atomic Al adsorbed on Al/Rh-terminated RhAl(110) precovered with 7.9 P per nm², slab area 1.01 × 10⁻¹⁴ cm² per cell by rev-vdW-DF2 (remark: the surface itself rearranges; the layer has a lower arrangement that the search missed; the search may have missed a lower arrangement of the layer) => net Bader charge on the adsorbate 0.80 e, work function change on adsorption -0.12 eV, highest harmonic wavenumber of the adsorbate 225 cm-1
InMe3 adsorbed on Pt(111), with a quarter layer of O in fcc hollows (2×2), coverage 0.94 per nm², intact by r2SCAN+rVV10 (remark: at best metastable, as a reacted form is lower in r2SCAN+rVV10) => net Bader charge on the adsorbate 0.10 e, work function change on adsorption -0.22 eV
SiH₃N(CH₃)₂_ad on the Si termination of tetragonal WSi₂(112) already bearing Br adatoms at an areal density of 6.4 nm⁻², slab area 1.24 × 10⁻¹⁴ cm² per cell by rev-vdW-DF2 (remark: the surface itself rearranges; the layer has a lower arrangement that the search missed) => net Bader charge on the adsorbate 0.06 e, work function change on adsorption -0.24 eV, highest harmonic wavenumber of the adsorbate 3016 cm-1
Ni(EtCp)2 adsorbed on Ni/Si-terminated NiSi(111) precovered with 3.9 CH3 per nm², slab area 1.54 × 10⁻¹⁴ cm² per cell by rev-vdW-DF2 => net Bader charge on the adsorbate -1.02 e, work function change on adsorption -0.16 eV, highest harmonic wavenumber of the adsorbate 3153 cm-1